Computed values

DFT-HSE06 predicts that YHS (P-6m2, No. 187) has a net magnetization of 0.00 μB per atom.

DFT-PBEsol gives SrTl3 (Pm-3m, No. 221) a net magnetization of 0.00 μB per atom.

DFT-r2SCAN predicts that BaRe2O8 (P-3m1, No. 164) has a net magnetization of 0.00 μB per atom.

r2SCAN+rVV10 gives CsInSb (P4/nmm) a net magnetization of 0.00 μB per atom.

DFT-PBEsol predicts that AgTcO4 (Pmn21, No. 31) has a net magnetization of 0.00 μB per atom.

DFT-r2SCAN gives Ac3Sn (Pm-3m, No. 221) a net magnetization of 0.00 μB per atom.

DFT-r2SCAN predicts that CaCu4Al (Cmmm, No. 65) has a net magnetization of 0.00 μB per atom.

r2SCAN+rVV10 predicts that SeO2 (Pbca, No. 61) has a net magnetization of 0.00 μB per atom.

r2SCAN+rVV10 predicts that LiScNiSn (F-43m, No. 216) has a net magnetization of 0.00 μB per atom.

DFT-r2SCAN gives ThHg2 (P63/mmc) a net magnetization of 0.00 μB per atom.

DFT-r2SCAN gives Ti4C2H3 (P3m1, No. 156) a net magnetization of 0.00 μB per atom.

DFT-r2SCAN gives AgTl3Bi (Amm2, No. 38) a net magnetization of 0.00 μB per atom.

r2SCAN+rVV10 gives K2S (Fm-3m, No. 225) a net magnetization of 0.00 μB per atom.

r2SCAN+rVV10 predicts that NaScTe2 (R-3m, No. 166) has a net magnetization of 0.00 μB per atom.

DFT-r2SCAN predicts that CsNi3AuS2 (R-3m, No. 166) (remark: the magnetic order is undecided) has a net magnetization of 0.23 μB per atom.

DFT-r2SCAN predicts that YN6 (P63/m) has a net magnetization of 0.00 μB per atom.

r2SCAN+rVV10 gives K2Zn2BiP (Pmm2, No. 25) a net magnetization of 0.00 μB per atom.

r2SCAN+D4 gives LiOH (P4/nmm, No. 129) a net magnetization of 0.00 μB per atom.

r2SCAN+D4 gives GeBrF (P21/c, No. 14) a net magnetization of 0.00 μB per atom.

DFT-r2SCAN predicts that NaTlSe2 (R-3m, No. 166) has a net magnetization of 0.00 μB per atom.

DFT-r2SCAN predicts that CuNi2O4 (P2/m, No. 10) has a net magnetization of 0.00 μB per atom.

DFT-PBEsol predicts that Ta2Ga6SnC (R-3m, No. 166) has a net magnetization of 0.00 μB per atom.

DFT-PBEsol predicts that Sc3Sb (Pm-3m, No. 221) has a net magnetization of 0.42 μB per atom.

DFT-r2SCAN gives PbAl2S4 (Cccm, No. 66) a net magnetization of 0.00 μB per atom.